First-principles data

r2SCAN's bands fitted to HSE06's (with spin-orbit coupling) run on SbAsTe3 (C2/m) finished: band gap of the bands used, in HSE06 with spin-orbit coupling = 0.64 eV